Calculated properties

With DFT (r2SCAN), we obtain for SnSiC₂ [Cm] an average volume per atom of 13 Å3/atom.